Calculated properties

## ScHf3Zr2CuTe2 in Pnma
r²SCAN+rVV10, harmonic results
lowest phonon among the waves that double the cell (negative if imaginary) by r2SCAN: 29 cm⁻¹
highest phonon at Γ without the LO shift by r2SCAN: 241 cm⁻¹
lowest optical phonon at Γ (negative if imaginary) by r2SCAN: 47 cm⁻¹
mean phonon frequency by r2SCAN: 137 cm⁻¹
zero-point energy by r2SCAN: 25.4 meV per atom
ratio of the lowest phonon gap's upper edge to its lower (1 if there is no gap) by r2SCAN: 1.09

## TmScRh2Te2 in P21/m
r²SCAN+rVV10, harmonic results
lowest phonon among the waves that double the cell (negative if imaginary) by r2SCAN: 34 cm⁻¹
highest phonon at Γ without the LO shift by r2SCAN: 221 cm⁻¹
lowest optical phonon at Γ (negative if imaginary) by r2SCAN: 43 cm⁻¹
mean phonon frequency by r2SCAN: 130 cm⁻¹
zero-point energy by r2SCAN: 24.1 meV per atom
ratio of the lowest phonon gap's upper edge to its lower (1 if there is no gap) by r2SCAN: 1

## terbium diantimonide (TbSb2) in Cmce
r²SCAN+rVV10, harmonic results
lowest phonon among the waves that double the cell (negative if imaginary) by r2SCAN: 16 cm⁻¹
highest phonon at Γ without the LO shift by r2SCAN: 181 cm⁻¹
lowest optical phonon at Γ (negative if imaginary) by r2SCAN: 28 cm⁻¹
mean phonon frequency by r2SCAN: 106 cm⁻¹
zero-point energy by r2SCAN: 19.7 meV per atom
ratio of the lowest phonon gap's upper edge to its lower (1 if there is no gap) by r2SCAN: 1.11